Simulation summary

[MACE-MPA-0 (machine-learned potential)] Zr₄C₃N (space group #166), -0.8% biaxial strain in the (10-10) plane: energy difference ΔE with respect to the unstrained lattice = 3.089 meV per atom, mean in-plane stress (negative in compression) = -4.840 GPa
[SevenNet-l3i5+D3(BJ) (machine-learned potential)] marcasite-type RuAs2 (space group Pnnm), +3% biaxial strain in the (001) plane: energy difference ΔE with respect to the unstrained lattice = 32.64 meV per atom, mean in-plane stress (negative in compression) = 9.997 GPa
[GFN1-xTB (tight binding)] GaAlP₂ (space group #156), -3% uniaxial strain along [11-20]: energy difference ΔE with respect to the unstrained lattice = 6.778 meV per atom, axial stress under uniaxial loading (tensile positive) = -3.385 GPa
[PET-OMat-S (machine-learned potential)] BiAlO₃ (space group #160), +1.5% uniaxial strain along [11-20]: energy difference ΔE with respect to the unstrained lattice = -0.114 meV per atom, axial stress under uniaxial loading (tensile positive) = 0.557 GPa
[PBEsol] TiSiO4 (space group P2), -1.5% biaxial strain in the (100) plane: energy difference ΔE with respect to the unstrained lattice = 1.623 meV per atom, mean in-plane stress (negative in compression) = -0.711 GPa
[PET-MAD-S 1.6+D3(BJ) (machine-learned potential)] GaAlO3 (space group R-3), -1.6% biaxial strain in the (0001) plane: energy difference ΔE with respect to the unstrained lattice = 7.904 meV per atom, mean in-plane stress (negative in compression) = -8.984 GPa
[LDA] GeSi₇ (space group #115), -3% biaxial strain in the (001) plane: energy difference ΔE with respect to the unstrained lattice = 19.69 meV per atom, mean in-plane stress (negative in compression) = -5.393 GPa
[PET-MAD-S 1.6 (machine-learned potential)] HgTe (space group #154), +0.75% biaxial strain in the (0001) plane: energy difference ΔE with respect to the unstrained lattice = 0.189 meV per atom, mean in-plane stress (negative in compression) = 0.119 GPa
[r2SCAN] ScTaO4 (space group Cmc21), +2.4% uniaxial strain along [100], other dimensions held: energy difference ΔE with respect to the unstrained lattice = 6.032 meV per atom, axial stress under uniaxial loading (tensile positive) = 6.683 GPa
[CHGNet 0.3.0 (machine-learned potential)] Pb₂ZrHfO₆ (space group #25), +0.8% uniaxial strain along [001]: energy difference ΔE with respect to the unstrained lattice = 0.214 meV per atom, axial stress under uniaxial loading (tensile positive) = 0.571 GPa
[PET-MAD-S 1.6 (machine-learned potential)] cubic BaTiO3 (space group Pm-3m), +1.5% biaxial strain in the (001) plane, other dimensions held: energy difference ΔE with respect to the unstrained lattice = 6.910 meV per atom, mean in-plane stress (negative in compression) = 5.591 GPa
[PBEsol] In₂GaAlO₆ (space group #187), -0.5% biaxial strain in the (0001) plane: energy difference ΔE with respect to the unstrained lattice = 0.639 meV per atom, mean in-plane stress (negative in compression) = -1.627 GPa
[GFN1-xTB (tight binding)] Ru₇Co (space group #123), +1.6% uniaxial strain along [001]: energy difference ΔE with respect to the unstrained lattice = 3.021 meV per atom, axial stress under uniaxial loading (tensile positive) = 3.936 GPa
[PET-OMat-S (machine-learned potential)] Sn2HfGeN4 (space group Cm), +2.25% uniaxial strain along [100]: energy difference ΔE with respect to the unstrained lattice = 3.303 meV per atom, axial stress under uniaxial loading (tensile positive) = 2.929 GPa
[MACE-MPA-0 (machine-learned potential)] RbLi₄La (space group #191), -3% uniaxial strain along [0001]: energy difference ΔE with respect to the unstrained lattice = 1.336 meV per atom, axial stress under uniaxial loading (tensile positive) = -0.377 GPa
[PET-OMAD-S (machine-learned potential)] B1 HfC, +2% biaxial strain in the (001) plane, other dimensions held: energy difference ΔE with respect to the unstrained lattice = 17.02 meV per atom, mean in-plane stress (negative in compression) = 10.84 GPa
[rVV10] Sn₂PtS₃Se₃ (space group #8), +1.6% biaxial strain in the (001) plane: energy difference ΔE with respect to the unstrained lattice = 4.480 meV per atom, mean in-plane stress (negative in compression) = 1.853 GPa
[r2SCAN+D4] GaP (space group #166), -1% biaxial strain in the (11-20) plane: energy difference ΔE with respect to the unstrained lattice = 2.512 meV per atom, mean in-plane stress (negative in compression) = -2.030 GPa
[SevenNet-l3i5 (machine-learned potential)] LiCoF4 (space group P21/c), +2% uniaxial strain along [010]: energy difference ΔE with respect to the unstrained lattice = 0.408 meV per atom, axial stress under uniaxial loading (tensile positive) = 0.590 GPa
[PBE] SnSiGe₂ (space group #122), -2% biaxial strain in the (001) plane: energy difference ΔE with respect to the unstrained lattice = 7.118 meV per atom, mean in-plane stress (negative in compression) = -2.283 GPa
[GFN1-xTB (tight binding)] Bi₅SbTe₆ (space group #156), +0.75% biaxial strain in the (0001) plane: energy difference ΔE with respect to the unstrained lattice = 0.629 meV per atom, mean in-plane stress (negative in compression) = 0.438 GPa
[rev-vdW-DF2] BPS₄ (space group #23), +3.6% biaxial strain in the (001) plane: energy difference ΔE with respect to the unstrained lattice = 14.18 meV per atom, mean in-plane stress (negative in compression) = 3.040 GPa
[PET-OMAD-S+D3(BJ) (machine-learned potential)] SbSeI (space group #62), +1% uniaxial strain along [100]: energy difference ΔE with respect to the unstrained lattice = 0.316 meV per atom, axial stress under uniaxial loading (tensile positive) = 0.359 GPa
[PBE] gahnite (ZnAl₂O₄), -2.4% biaxial strain in the (001) plane, other dimensions held (remark: doubtful): energy difference ΔE with respect to the unstrained lattice = 16.25 meV per atom
[r2SCAN] TaVSn₂S₆TeSe (space group #156), +2.4% biaxial strain in the (0001) plane, other dimensions held (remark: doubtful: it includes the strain energy of another functional's geometry): energy difference ΔE with respect to the unstrained lattice = 19.91 meV per atom
[PET-OMat-S (machine-learned potential)] Ni₆GaAl (space group #123), +2% biaxial strain in the (001) plane, other dimensions held: energy difference ΔE with respect to the unstrained lattice = 10.39 meV per atom, mean in-plane stress (negative in compression) = 7.085 GPa
[PBE] LuGa2AlO6 (space group Cm), +3% biaxial strain in the (001) plane, other dimensions held: energy difference ΔE with respect to the unstrained lattice = 19.70 meV per atom, mean in-plane stress (negative in compression) = 8.481 GPa
[SevenNet-l3i5 (machine-learned potential)] CaBi2Pb (space group P4/mmm), +0.5% uniaxial strain along [100]: energy difference ΔE with respect to the unstrained lattice = 0.016 meV per atom, axial stress under uniaxial loading (tensile positive) = 0.034 GPa
[PBE] Tl2AgTiF6 (space group Fm-3m), +1.5% biaxial strain in the (001) plane, other dimensions held: energy difference ΔE with respect to the unstrained lattice = -0.237 meV per atom, mean in-plane stress (negative in compression) = 0.617 GPa
[PET-OMat-S+D3(BJ) (machine-learned potential)] WMo₃S₈ (space group #25), +2.4% biaxial strain in the (001) plane: energy difference ΔE with respect to the unstrained lattice = 8.015 meV per atom, mean in-plane stress (negative in compression) = 2.846 GPa
[PBE] rutile-type ZrO₂ (space group #136), +1.2% biaxial strain in the (001) plane: energy difference ΔE with respect to the unstrained lattice = 3.709 meV per atom, mean in-plane stress (negative in compression) = 3.676 GPa
[CHGNet 0.3.0 (machine-learned potential)] BaSrTi₂O₆ (space group #225), +3% uniaxial strain along [111]: energy difference ΔE with respect to the unstrained lattice = 7.621 meV per atom, axial stress under uniaxial loading (tensile positive) = 6.429 GPa